Simulation summary

Within r2SCAN+rVV10, IrCo3Al4 (P4/mmm) is found to have a DOS near EF (about ±0.2 eV) of 0.439 states/eV per atom.

Within LDA, Sc4Te3Se (Cmmm) (-2.4% [100] uniaxial strain) is found to have a DOS near EF (about ±0.2 eV) of 0.644 states/eV per atom.

Within r2SCAN, Y5LiIn4 (P4/mmm) (+0.8% [100] uniaxial strain) is found to have a DOS near EF (about ±0.2 eV) of 0.662 states/eV per atom, a strain energy of 0.211 meV atom⁻¹ and a uniaxial stress (+ tensile, − compressive) of 0.201 GPa.

MgNbRh2 (Fm-3m) was studied in PBEsol, where its DOS near EF (about ±0.2 eV) equals 0.805 states/eV per atom, its mean carrier speed at the Fermi energy equals 2.781 10⁵ m/s, its elastic stiffness constant C11 equals 182.1 GPa, its elastic stiffness constant C12 equals 199.0 GPa and its elastic stiffness constant C44 equals 82.26 GPa.

In3Al2N4As (Imm2) ((001) biaxial strain, ε = -0.8%) was studied in HSE06, where its DOS near EF (about ±0.2 eV) equals 0.048 states/eV per atom.

Ca2CuRh3 (R-3m) was studied in WC, where its DOS near EF (about ±0.2 eV) equals 0.988 states/eV per atom.

Au4Ga3Sb3 (P3m1) was studied in PBEsol, where its DOS near EF (about ±0.2 eV) equals 0.379 states/eV per atom.

Nb3V (Cmcm) was studied in SCAN, where its DOS near EF (about ±0.2 eV) equals 1.428 states/eV per atom.

Within LDA, Ca2HfFeO6 (Fm-3m) (lattice parameters set to Ba2HfFeO6 values) is found to have a DOS near EF (about ±0.2 eV) of 0.382 states/eV per atom, a spin polarization P close to the Fermi level of -99.80 % and a largest atomic spin magnetic moment of 1.675 μ_B.

WPt4 (I4/m) (under biaxial strain of +2.4% in the (110) plane, other dimensions fixed) was studied in PBEsol, where its DOS near EF (about ±0.2 eV) equals 0.909 states/eV per atom, its strain energy equals 34.67 meV atom⁻¹ and its mean biaxial stress (tension positive) equals 14.41 GPa.

MnPdNiGa (I-4m2) was studied in LDA, where its DOS near EF (about ±0.2 eV) equals 0.485 states/eV per atom, its mean carrier speed at the Fermi energy equals 3.733 10⁵ m/s, its spin polarization P close to the Fermi level equals -22.17 %, its largest atomic spin magnetic moment equals 3.215 μ_B, its MAE (positive for easy axis) equals -0.148 meV atom⁻¹ and its magneto-crystalline anisotropy energy (MAE) per volume (positive values favour an easy axis) equals -1.901 MJ/m³.

Within vdW-DF3-opt1, Ni6BBi2 (Fm-3m) is found to have a DOS near EF (about ±0.2 eV) of 0.905 states/eV per atom.

Within optB86b-vdW, VAl8 (I4/mmm) is found to have a DOS near EF (about ±0.2 eV) of 0.614 states/eV per atom, a spin polarization P close to the Fermi level of 4.53 % and a largest atomic spin magnetic moment of 0.664 μ_B.

CaMgIn2Al (I-4m2) was studied in HSE06, where its DOS near EF (about ±0.2 eV) equals 0.192 states/eV per atom.

Within PBEsol, Sr4ZnSi3 (Pmm2) is found to have a DOS near EF (about ±0.2 eV) of 0.490 states/eV per atom.

Within HSE03, Ti3Mo5 (P4/mmm) is found to have a DOS near EF (about ±0.2 eV) of 0.956 states/eV per atom.

Ti3Sn (Pmmn) (-1% uniaxial strain along [001]) was studied in PBEsol, where its DOS near EF (about ±0.2 eV) equals 1.093 states/eV per atom, its strain energy equals 1.092 meV atom⁻¹ and its uniaxial stress (+ tensile, − compressive) equals -1.768 GPa.

Nb3Au (Pm-3n) ((001) biaxial strain, ε = -1.2%) was studied in AM05, where its DOS near EF (about ±0.2 eV) equals 1.447 states/eV per atom.

Within PBEsol, IrSb (P63mc) is found to have a DOS near EF (about ±0.2 eV) of 0.455 states/eV per atom, a mean carrier speed at the Fermi energy of 7.105 10⁵ m/s and an energy relative to the P63/mmc phase of 522.2 meV atom⁻¹.

Within HSE06, Co2RuSi2 (R3m) (lattice parameters set to Co2NiSi2 values) is found to have a DOS near EF (about ±0.2 eV) of 0.231 states/eV per atom, a spin polarization P close to the Fermi level of -16.69 % and a largest atomic spin magnetic moment of 1.289 μ_B.

Within LDA, CoNi3GeSi3 (R3) ((0001) biaxial strain, ε = +1.5%) is found to have a DOS near EF (about ±0.2 eV) of 0.376 states/eV per atom.

Within OFR2, TiP-type HfAs is found to have a DOS near EF (about ±0.2 eV) of 0.289 states/eV per atom.

Within r2SCAN, CaPt2Au4 (I4/mmm) (+1.2% uniaxial strain along [110]) is found to have a DOS near EF (about ±0.2 eV) of 0.383 states/eV per atom, a strain energy of 1.335 meV atom⁻¹ and a uniaxial stress (+ tensile, − compressive) of 1.794 GPa.

Within r2SCAN, In4GaP2Sb3 (C2) is found to have a DOS near EF (about ±0.2 eV) of 0.388 states/eV per atom.

Zr2STe3 (Pm) was studied in rev-vdW-DF2, where its DOS near EF (about ±0.2 eV) equals 0.251 states/eV per atom.

Within PBEsol, Ba2ZnAl (Imm2) (remark: doubtful) is found to have a DOS near EF (about ±0.2 eV) of 0.746 states/eV per atom.

A freestanding sheet of WReS4 was studied in r2SCAN, where its DOS near EF (about ±0.2 eV) equals 0.531 states/eV per atom.

Within PBEsol, BaGe5 (P6/mmm) (remark: doubtful) is found to have a DOS near EF (about ±0.2 eV) of 0.316 states/eV per atom.

ScHfIrCo (F-43m) (under biaxial strain of +2% in the (110) plane, other dimensions fixed) was studied in r2SCAN, where its DOS near EF (about ±0.2 eV) equals 0.316 states/eV per atom, its mean carrier speed at the Fermi energy equals 5.071 10⁵ m/s, its spin polarization P close to the Fermi level equals 69.29 % and its largest atomic spin magnetic moment equals 1.490 μ_B.

Within PBEsol+SOC, MgMn4S4Te (I-4m2) is found to have a DOS near EF (about ±0.2 eV) of 0.288 states/eV per atom, a largest atomic spin magnetic moment of 4.314 μ_B and a largest magnitude of the atomic orbital moment μL of 0.019 μ_B.

Within WC, Cu4Al (R-3m) (+3.6% shear strain between [0001] and [11-20]) is found to have a DOS near EF (about ±0.2 eV) of 0.316 states/eV per atom, a strain energy of 2.551 meV atom⁻¹ and a τ of 1.956 GPa.

Within MGGAC, Au3AgIn3Sb2 (I-4m2) ((110) biaxial strain, ε = -2%) is found to have a DOS near EF (about ±0.2 eV) of 0.269 states/eV per atom.